DFT results

bare Si(100), with buckled dimers (p(2×2)), one impact of a neutral 25 eV Ar atom, incident at 75° from the normal, on a line that passes 0.90 Å from Si at the top and 1.96 Å from Si 0.7 Å below the top, slab at 0 K, depths below the host's highest atom, negative above it by r²SCAN molecular dynamics (remark: one trajectory, not a mean) -> total kinetic energy of the slab atoms after 152.1 fs 1.41 eV, total kinetic energy of the slab atoms after 194.3 fs 2.03 eV